| Crystal | Symmetry | System | Method | Mean of the two principal surface stresses (tension positive) [N/m] |
|---|---|---|---|---|
| (001) Zr4GeP surface | P4/mcc | terminated by half a layer of GeP over 4 Zr | r²SCAN | 1.1 |
| (10-11) hcp Ni surface | P63/mmc | terminated by Ni over Ni | r²SCAN | 1.9 |
| (101) SrS2 surface | I4/mcm | terminated by half a layer of Sr over S | r²SCAN | 0.6 |
| (100) TbRuB2 surface | Pnma | terminated by Tb over 2 B | r²SCAN | 1.7 |
| (100) FeAlSi2 surface | Cmcm | terminated by FeAlSi2 over FeAlSi2 | r²SCAN | 0.8 |
| Mn2TaSe6 | C2/m | (40-1) surface, ending in Se (out of MnSe) over Mn (out of MnSe) and Se | r2SCAN+rVV10 | 0.4 |
| CeOs2B2 | Fddd | (001) surface, ending in Os over CeB2 | r²SCAN | 0.8 |
| (102) Zn3MnSe4 surface | I-42m | terminated by Zn3MnSe4 over Zn3MnSe4 | r²SCAN | 0.2 |
| Y3SeO7 | C2221 | (101) surface, ending in Y (out of Y2Se) over YSe (out of Y2Se), Y, O, O and O | r²SCAN | 0.7 |
| (101) alpha-ThSi2-type LaSi2 surface | - | terminated by La over Si | r²SCAN | 0.9 |
| (100) K2MoO4 surface | C2/m | terminated by K over O, 2 O, K and MoO | r²SCAN | 0.1 |
| (110) In2SeS2 surface | I41md | terminated by In over half a layer of S and Se | r2SCAN+rVV10 | 0.0 |
| (001) Li4NbO4 surface | I4/m | terminated by Li4NbO4 over Li4NbO4 | r²SCAN | 0.8 |
| Ag2CrO2 | P-3m1 | (01-11) surface, ending in O over Ag | r²SCAN | 0.4 |
| (20-1) NiPt3B2 surface | C2/m | terminated by Pt over PtB | r²SCAN | 2.4 |
| (011) OsBr4 surface | Pbca | terminated by Br over Br, OsBr3 and OsBr3 | r2SCAN+rVV10 | 0.0 |
| (100) KSb4F13 surface | I-4 | terminated by F over F, Sb and F | r²SCAN | 0.0 |
| (510) TiTa3Nb surface | C2/m | terminated by TiTa3Nb over TiTa3Nb | r²SCAN | 2.0 |
| (10-11) Ca2PdAl3 surface | P63/mmc | terminated by half a layer of Pd over Al | r²SCAN | 1.1 |
| (210) Cd4BeSe5 surface | I-4 | terminated by Se over Cd4BeSe3 | r2SCAN+rVV10 | 0.2 |
| TlCu2S2 | I4/mmm | (101) surface, ending in half a plane of Tl over Cu | r²SCAN | -0.1 |
| (110) InGa2N3 surface | Cmc21 | terminated by InGaN over N | r²SCAN | 0.0 |
| (0001) Sc4NiPt2Zn surface | R-3m | terminated by half a layer of Zn over Sc | r²SCAN | 2.1 |
| Ba9In4 | I4/m | (001) surface, ending in Ba9In4 over Ba9In4 | r²SCAN | 0.3 |
| (110) Heusler Pd2HfAl surface | - | terminated by Pd2HfAl over Pd2HfAl | r²SCAN | 3.6 |
| (10-10) YbZnIn surface | P63/mmc | terminated by ZnIn over 2 Yb | r²SCAN | 1.6 |
| (10-10) La2Pd4InGa surface | P-3m1 | terminated by half a layer of InGa over LaPd2 | r²SCAN | 1.3 |
| (001) Sc2Cr3Si4 surface | P41212 | terminated by half a layer of Cr over Sc | r²SCAN | 0.3 |
| (001) tetragonal NaAlH4 surface | - | terminated by 2 H over NaAl | r²SCAN | 0.4 |
| (10-10) Ti5CuSb3 surface | P63/mcm | terminated by Sb over Ti | r²SCAN | 2.7 |
| (10-11) LaAlSi2 surface | P-3m1 | terminated by Si over Al | r²SCAN | -0.1 |
| (001) Rb2Ni(H2P2O7)2·2H2O surface | P-1 | terminated by O over HO | r2SCAN+U | 0.4 |